With HSE, we obtain for a Ti substitutional on Mg next to a Na substitutional on Mg in MgO (magnesium oxide) (Fm$\bar{3}$m, cubic) (charge 0, spin 1/2, about Cs symmetry, nucleus: Na with 6 O at 2.19 to 2.24 Å, part of the defect, 2.97 Å from the atom with the most spin) (remark: the isotropic part lacks core polarization) a ²³Na isotropic hyperfine coupling constant of -0.18 MHz and an anisotropic ²³Na hyperfine constant b (A∥ = a + 2b) of 0.81 MHz.